Q: What does transition-state theory on r2SCAN+rVV10 give for the reaction O-[C3H9Si]* + Hf(NMe2)4 → O-Hf(NMe2)3* + [C3H9Si]NMe2 (Hf(NMe2)4 = tetrakis(dimethylamido)hafnium) at a full inhibitor layer of (diethylamino)trimethylsilane (bound by SiMe3(NEt2) + H* → SiC3H9* + C4H11N; 2.5 per nm²) on a-HfO2 with a surface OH coverage of 6.7 per nm² (10 Pa gas pressure, 1.19 nm² cell) (remark: not checked against measurements; an unconfirmed saddle; one patch of a glass that a learned potential made; other bonds change too; with estimated vibrations)?
A: The log10 of the prefactor of the reaction from the adsorbed state in s⁻¹ (250 °C) is 7.6 and the log10 of the rate constant of the reaction from the adsorbed state in s⁻¹ (250 °C) is -9.9.

Task: estimate the transition-state theory on r2SCAN+rVV10 result for the reaction MoOF4 → MoOF3* + F* at a full inhibitor layer of bis(dimethylamino)dimethylsilane (bound by SiMe2(NMe2)2 + H* → SiC4H12N* + C2H7N; 1.8 per nm²), less one molecule per cell, on a-Al2O3 with a surface OH coverage of 7.2 per nm² (10 Pa gas pressure, 1.11 nm² cell) (remark: not checked against measurements; from a constrained structure, not a true saddle; one patch of a glass that a learned potential made; the constraint may raise the top; the slab has a lower form; the top lies beyond the product, and no barrier on the way was located; with estimated vibrations).
Answer: log10 of the prefactor of the reaction from the adsorbed state in s⁻¹ (400 °C) 13.2

Q: What does transition-state theory on r2SCAN+rVV10 give for the reaction O-H* + HfCp(NMe2)3 → O-Hf(C5H5)(NMe2)2* + HNMe2 (HfCp(NMe2)3 = (cyclopentadienyl)tris(dimethylamido)hafnium) at a full inhibitor layer of methanesulfonic acid (bound by MeSO3H + OH* → CH3SO3* + H2O; 3.4 per nm²) on a-SiO2 with a surface OH coverage of 4.1 per nm² (10 Pa gas pressure, 1.45 nm² cell) (remark: not checked against measurements; from a constrained structure, not a true saddle; one patch of a glass that a learned potential made; the slab has a lower form; with estimated vibrations)?
A: The log10 of the prefactor of the reaction from the adsorbed state in s⁻¹ (250 °C) is 10.2 and the log10 of the rate constant of the reaction from the adsorbed state in s⁻¹ (250 °C) is -11.1.

Task: estimate the transition-state theory on r2SCAN+rVV10 result for the reaction HfCp2Cl2 → C10H9Cl2Hf* + H* (by C-H scission; HfCp2Cl2 = dichlorobis(cyclopentadienyl)hafnium) at a full inhibitor layer of acetylacetone (enol) (bound by Hacac → C5H7O2* + ½ H2; 2.7 per nm²) on pristine W(110) (10 Pa gas pressure, 1.48 nm² cell) (remark: not checked against measurements; with estimated vibrations).
Answer: log10 of the prefactor of the reaction from the adsorbed state in s⁻¹ (250 °C) 12.0 and log10 of the rate constant of the reaction from the adsorbed state in s⁻¹ (250 °C) -13.7

Q: What does transition-state theory on r2SCAN+rVV10 give for the reaction [C6H17N2Si]* + Ti(NMe2)4 → NMe2* + [C6H17N2Si]Ti(NMe2)3* (Ti(NMe2)4 = tetrakis(dimethylamido)titanium) at a full inhibitor layer of bis(dimethylamino)dimethylsilane (bound by SiMe2(NMe2)2 → SiC6H17N2* + ½ H2; 1.9 per nm²), less one molecule per cell, on pristine Ru(0001) (10 Pa gas pressure, 1.57 nm² cell) (remark: not checked against measurements; from a constrained structure, not a true saddle; with estimated vibrations)?
A: The log10 of the prefactor of the reaction from the adsorbed state in s⁻¹ (250 °C) is 8.1 and the log10 of the rate constant of the reaction from the adsorbed state in s⁻¹ (250 °C) is -15.2.

Task: estimate the transition-state theory on r2SCAN+rVV10 result for the reaction N-H* + HfCpCl3 → N-Hf(C5H5)Cl2* + HCl (HfCpCl3 = trichloro(cyclopentadienyl)hafnium) at a full inhibitor layer of acetic acid (bound by AcOH + NH2* → C2H3O2* + NH3; 4.3 per nm²) on amorphous Si3N4 with 4.3 NH2 and 4.3 NH per nm² (1.16 nm² cell, gas at 10 Pa) (remark: not checked against measurements; its edge-sharing tetrahedra may be unusually reactive; one patch of a glass that a learned potential made; the slab has a lower form; with estimated vibrations).
Answer: log10 of the prefactor of the reaction from the adsorbed state in s⁻¹ (250 °C) 13.1 and log10 of the rate constant of the reaction from the adsorbed state in s⁻¹ (250 °C) -4.0

Task: estimate the transition-state theory on r2SCAN+rVV10 result for the reaction Mo(CO)5* + H2 → Mo(CO)4(H2)* + CO on AlN(0001), with NH2 on three in four of the top Al atoms and NH3 on the rest, carrying the product of Mo(CO)6 → Mo(CO)5* + CO (1.00 nm² cell, gas at 10 Pa) (remark: not checked against measurements; a lower path may exist; the ligand could probably leave far faster unaided; the polar slab has an unscreened field; the saddle may be that of another motion).
Answer: log10 of the prefactor of the reaction from the adsorbed state in s⁻¹ (250 °C) 14.3 and log10 of the rate constant of the reaction from the adsorbed state in s⁻¹ (250 °C) 0.3

Q: What does transition-state theory on r2SCAN+rVV10 give for the reaction Hf(NMe2)4 → Hf(NMe2)3* + NMe2* (Hf(NMe2)4 = tetrakis(dimethylamido)hafnium) at a full inhibitor layer of butanethiol (bound by BuSH → C4H9S* + ½ H2; 5.6 per nm²) on pristine Cu(110) (10 Pa gas pressure, 1.08 nm² cell) (remark: not checked against measurements; a surface atom is drawn up, over an unknown barrier; from a constrained structure, not a true saddle; the inhibitors move aside, over an unknown barrier; with estimated vibrations)?
A: The log10 of the prefactor of the reaction from the adsorbed state in s⁻¹ (250 °C) is 9.9 and the log10 of the rate constant of the reaction from the adsorbed state in s⁻¹ (250 °C) is -30.7.

Q: What does transition-state theory on r2SCAN+rVV10 give for the reaction [C6H6N]* + MoO2Br2 → Br* + [C6H6N]MoO2Br at a full inhibitor layer of aniline (bound by aniline → C6H6N* + ½ H2; 4.5 per nm²) on bare TiN(100) (1.78 nm² cell, gas at 10 Pa) (remark: not checked against measurements; from a constrained structure, not a true saddle; its electronic state is in doubt; the top may be a constrained point on the way into the layer; with estimated vibrations)?
A: The log10 of the prefactor of the reaction from the adsorbed state in s⁻¹ (400 °C) is 11.5 and the log10 of the rate constant of the reaction from the adsorbed state in s⁻¹ (400 °C) is -3.1.

Q: What does transition-state theory on r2SCAN+rVV10 give for the reaction [C4H9S]* + HfCl4 → Cl* + [C4H9S]HfCl3 at a full inhibitor layer of butanethiol (bound by BuSH + OH* → C4H9S* + H2O; 5.2 per nm²), less one molecule per cell, on a-InGaZnO4 with a surface OH coverage of 6.9 per nm² (10 Pa gas pressure, 1.16 nm² cell) (remark: not checked against measurements; from a constrained structure, not a true saddle; one patch of a glass that a learned potential made; the products lie above the transition state; the slab has a lower form; the top may be a constrained point on the way into the layer; with estimated vibrations)?
A: The log10 of the prefactor of the reaction from the adsorbed state in s⁻¹ (250 °C) is 13.1 and the log10 of the rate constant of the reaction from the adsorbed state in s⁻¹ (250 °C) is 6.0.

Task: estimate the transition-state theory on r2SCAN+rVV10 result for the reaction [C2H3O2]* + Ru(tmm)(CO)3 → [C2H3O2]Ru(tmm)(CO)2* + CO (Ru(tmm)(CO)3 = tricarbonyl(trimethylenemethane)ruthenium) at a full inhibitor layer of acetic acid (bound by AcOH + OH* → C2H3O2* + H2O; 3.8 per nm²), less one molecule per cell, on native-oxide model for ruthenium consisting of a disordered RuO2 layer on Ru(0001) with 3.8 OH per square nanometre (10 Pa gas pressure, 1.57 nm² cell) (remark: not checked against measurements; an unconfirmed saddle; one patch of a glass that a learned potential made; the reference layer relaxed to a lower form; with estimated vibrations).
Answer: log10 of the prefactor of the reaction from the adsorbed state in s⁻¹ (250 °C) 12.4 and log10 of the rate constant of the reaction from the adsorbed state in s⁻¹ (250 °C) -8.4

Q: What does transition-state theory on r2SCAN+rVV10 give for the reaction aniline → NHPh* + H* (by N-H scission) on bare Ta(110) (1.23 nm² cell, gas at 10 Pa) (remark: this method missed its lab check on sticking probabilities; with estimated vibrations)?
A: The log10 of the prefactor of the reaction from the adsorbed state in s⁻¹ (250 °C) is 13.0 and the log10 of the rate constant of the reaction from the adsorbed state in s⁻¹ (250 °C) is 7.1.

Q: What does transition-state theory on r2SCAN+rVV10 give for the reaction MoCl5 → MoCl4* + Cl* at a full inhibitor layer of 1-octanethiol (bound by OctSH → C8H17S* + ½ H2; 5.9 per nm²), less one molecule per cell, on bare Mo(110) (1.54 nm² cell, gas at 10 Pa) (remark: not checked against measurements; each molecule is taken to wait as the bound ion; from a constrained structure, not a true saddle; the adsorbed precursor is ionized, so this holds only at about one per cell; the inhibitors move aside, over an unknown barrier; the reference layer relaxed to a lower form; the top may be a constrained point on the way into the layer; with estimated vibrations)?
A: The log10 of the prefactor of the reaction from the adsorbed state in s⁻¹ (400 °C) is 12.2 and the log10 of the rate constant of the reaction from the adsorbed state in s⁻¹ (400 °C) is 4.0.

Task: estimate the transition-state theory on r2SCAN+rVV10 result for the reaction O-H* + Ru(tmm)(CO)3 → O-Ru(CO)3(tmm·H)* (Ru(tmm)(CO)3 = tricarbonyl(trimethylenemethane)ruthenium) at a full inhibitor layer of butylphosphonic acid (bound by BuPO3H2 + OH* → PC4H10O3* + H2O; 5.6 per nm²), less one molecule per cell, on Cu2O(100) surface bearing 5.6 bridging OH groups per nm², representing the native oxide of copper (10 Pa gas pressure, 1.43 nm² cell) (remark: not checked against measurements; from a constrained structure, not a true saddle; the reference layer relaxed to a lower form; with estimated vibrations).
Answer: log10 of the prefactor of the reaction from the adsorbed state in s⁻¹ (250 °C) 12.9 and log10 of the rate constant of the reaction from the adsorbed state in s⁻¹ (250 °C) -35.1

Q: What does transition-state theory on r2SCAN+rVV10 give for the reaction HfCl4 → HfCl3* + Cl* at a full inhibitor layer of acetic acid (bound by AcOH + OH* → C2H3O2* + H2O; 5.7 per nm²) on wurtzite-structure (B4) CoO(0001) with 5.7 bridging OH per nm², standing in for the native oxide of cobalt (10 Pa gas pressure, 1.40 nm² cell) (remark: not checked against measurements; an unconfirmed saddle; with estimated vibrations)?
A: The log10 of the prefactor of the reaction from the adsorbed state in s⁻¹ (250 °C) is 13.1 and the log10 of the rate constant of the reaction from the adsorbed state in s⁻¹ (250 °C) is 4.3.